At the r2SCAN+D3(BJ)-ATM level, tetragonal YScIn2N4 (No. 139) shows a calculated widest DOS gap near the Fermi level E_F of 0.459 eV and a calculated HOMO-LUMO gap of 0.459 eV.

According to PET-MAD-S 1.6 (machine-learned potential), the (010) surface of RbKC2 (Pnma) (14.3 Å film) has a surface energy γ of 0.27 J m-2.

According to OFR2, a neutral Ir-site vacancy in cubic IrPt7 (No. 225) (32-atom host supercell, Pt-rich regime) (remark: doubtful: it includes the strain energy of another functional's geometry) has a formation energy of 1.20 eV.

At the HISS level, Cd6S5Se (C222) shows an average volume per atom of 25.6 Å3/atom.

According to HSE, a slab cut parallel to the (10-10) plane of Zr6AlAs2 (ca. 13 Å thick, in the ordered crystal's own setting, outermost Zr sites occupied by Hf) has a calculated band gap of 0.00 eV.

According to GGA-PBEsol, a neutral S antisite on the Se site (site 2 of 2) in rhombohedral Cd7S4Se2Te (No. 160) (relative to the pure elements, supercell of 42 atoms) has a formation energy of -0.16 eV.

According to PET-OMAD-S (machine-learned potential), a neutral Hf antisite on the Ir site in trigonal Sc2HfIr2 (No. 164) (relative to the pure elements, supercell of 45 atoms) has a formation energy of 4.42 eV.

At the PET-MAD-S 1.6 (machine-learned potential) level, a neutral Te vacancy in a sheet of WMoSe2Te2 (36-atom cell, from the pure elements) shows a formation energy of 2.37 eV.